[r²SCAN on r²SCAN+rVV10 geometries] clean (110) surface of tungsten, surface W atom (bonded to 10 W, and to Cl of the adsorbate; level with the adsorbate-free surface's top heavy atom; one of 5 alike) beside reacted Si2Cl6 (split into ClSi (on W), Cl2Si (on W) and 3 × Cl (on W)), coverage 0.88 per nm² (remark: other products may be lower): Bader charge on W in the ground state = 0.11 e, net Bader charge of the core-ionized tungsten atom, core-hole charge included = -0.45 e, range of initial-state W 4f7/2 core-level shifts among like atoms (max − min) = 0.15 eV